Calculated properties

monoclinic ZrO2 in P21/c, Sr on Zr's site next to interstitial H by hybrid DFT (HSE06) (remark: the host may rearrange around Sr_Zr–H_i(+1)) => total magnetisation (charge state +1) 0 Bohr magnetons
inverse spinel MgGa2O4 in P4122, zinc substitutional on gallium, 4c site (0.25, 0.25, 0.38), most favorable growth conditions for this defect by r2SCAN with HSE06 band edges (remark: further charges may be stable) => defect formation energy E^f for a mid-gap Fermi level 0.70 eV